## ZrPtS2Se2 in C2/m, (100) plane strained biaxially by -1%
PBE+D3(BJ) results
total energy per atom referenced to zero strain: 1.736 meV atom⁻¹
average in-plane normal stress (+ tensile, − compressive): -1.228 GPa

## greenockite (cadmium sulphide)
PBE+D3(BJ) results
calculated VBM–CBM gap: 1.19 eV
experiment: band gap 2.4 eV (greenockite)

## delta-WN in P-6m2, +3% biaxial strain in the (0001) plane, other dimensions held
DFT (PBEsol) results
mean nearest-neighbour (NN) spacing: 2.222 Å
minimum distance from W to its nearest neighbors: 2.222 Å
maximum first-shell W–neighbour separation r_max: 2.222 Å

## Be3CaO4 in Amm2
DFT (PBE) results
conduction-band effective mass: 0.53 m0

## BiRuO3 in P4mm, at a pressure of 5 GPa
rev-vdW-DF2 results
near-Fermi-level density of states (DOS, window half-width ≈ 0.2 eV): 0.520 states/eV per atom

## La2OSe2 in Pnma
DFT (PBEsol) results
mass density: 6.130 g/cc
mean nearest-neighbour (NN) spacing: 2.602 Å
lattice parameter along the a axis: 16.22 Å
b: 4.144 Å
unit cell dimension c: 7.281 Å
average first-shell bond length around the La site: 2.396 Å

## alpha-cesium lead bromide, +3% [110] uniaxial strain
PBE+D3(BJ) results
total energy per atom referenced to zero strain: 1.906 meV atom⁻¹
applied uniaxial stress (σ > 0 for tension): 0.493 GPa

## sodium hydrogen difluoride (NaHF2) in R-3m
DFT (PBE) results
formation energy per atom: -2.25 eV/atom
experiment: formation enthalpy -216.6 kcal/mol (298 K)